When Co$_2$NiRu [Cm] (under 16 GPa pressure) is calculated with r2SCAN, the N(E) within ~0.2 eV of E$_F$ is 1.047 states/eV per atom, the ⟨v$_F$⟩ is 2.940 10⁵ m/s, the DOS spin polarization near E$_F$ is -28.00 % and the highest spin magnetic moment among all atomic sites is 1.817 μB.
We ran GAM on IrRu$_6$ [R$\bar{3}$m] (at the lattice parameters of IrCo$_6$) and found that its N(E) within ~0.2 eV of E$_F$ is 0.857 states/eV per atom.
We ran vdW-DF3-opt2 on Al$_3$Ru [P6$_3$/mmc] and found that its N(E) within ~0.2 eV of E$_F$ is 0.258 states/eV per atom.
When AlCuPt$_2$ [Cmmm] is calculated with r2SCAN, the N(E) within ~0.2 eV of E$_F$ is 0.278 states/eV per atom, the ⟨v$_F$⟩ is 8.056 10⁵ m/s and the energy difference ΔE with respect to the P4/mmm phase is 39.45 meV/atom.
We ran rSCAN on Co$_2$Cu$_2$Hf$_3$ [I4/mmm] (under 3 GPa pressure) and found that its N(E) within ~0.2 eV of E$_F$ is 0.658 states/eV per atom, its DOS spin polarization near E$_F$ is -24.76 % and its highest spin magnetic moment among all atomic sites is 1.312 μB.
When A7 P [R-3m] (-1% uniaxial strain along [1-100]) is calculated with r²SCAN+D3(BJ), the N(E) within ~0.2 eV of E$_F$ is 0.158 states/eV per atom, the ⟨v$_F$⟩ is 6.543 10⁵ m/s, the strain energy is 0.811 meV/atom and the uniaxial stress (+ tensile, − compressive) is -1.595 GPa.
When Au$_3$BaNi$_2$ [P6/mmm] is calculated with AM05, the N(E) within ~0.2 eV of E$_F$ is 0.599 states/eV per atom.
We ran rSCAN on B$_4$BiP$_2$Sb [P3m1] and found that its N(E) within ~0.2 eV of E$_F$ is 0.076 states/eV per atom.